Computed values

Calculations on the Zn2BaSb2(201) surface (space group Pnma) with r2SCAN+rVV10 yield a specific surface energy of 0.66 J/m2.

Calculations on the (210) surface of orthorhombic MgSiN2 (space group Pna21) with r²SCAN yield a specific surface energy of 2.25 J/m2.

Calculations on the Al4InN5(100) surface (space group P2_1) with r2SCAN+rVV10 yield a specific surface energy of 2.34 J/m2.

Calculations on the Al4InAs5(312) surface (space group I-4) with r2SCAN+rVV10 yield a specific surface energy of 0.93 J/m2.

With r²SCAN, we obtain for the Al4AuSr(130) surface (space group Cmcm) (remark: perhaps lowered by a distortion) a specific surface energy of 0.88 J/m2.

Calculations on the (100) surface of TiNiSb (space group F-43m) with r2SCAN+rVV10 yield a specific surface energy of 1.61 J/m2.

Calculations on the W3CsBr3Cl4(01-12) surface (space group R3) with r²SCAN yield a specific surface energy of 0.09 J/m2.

With r²SCAN, we obtain for the Ti5Al2Si2N10(0001) surface (space group P-3m1) a specific surface energy of 0.06 J/m2.

With r²SCAN, we obtain for the holmium digallide(0001) surface (space group P6/mmm) a specific surface energy of 1.64 J/m2.

Calculations on the (102) surface of Rh2O3 (space group Pbcn) with r²SCAN yield a specific surface energy of 1.88 J/m2.

Calculations on the ZnNbTi2B4(0001) surface (space group P-6m2) with r²SCAN yield a specific surface energy of 1.81 J/m2.

Calculations on the (310) facet of ringwoodite (magnesium orthosilicate) with r²SCAN yield a specific surface energy of 1.81 J/m2.

With r²SCAN, we obtain for the (010) surface of Y3Pt3InSb2 (space group Imm2) a specific surface energy of 1.07 J/m2.

With r²SCAN, we obtain for the CsCl-type AgLi(111) surface a specific surface energy of 0.78 J/m2.

Calculations on the Cd3Li2GeTe3Se3(111) surface (space group P1) with r²SCAN (remark: may be polar) yield a specific surface energy of 0.31 J/m2.

Calculations on the (110) surface of Sc3C4 (space group P4/m) with r²SCAN yield a specific surface energy of 1.43 J/m2.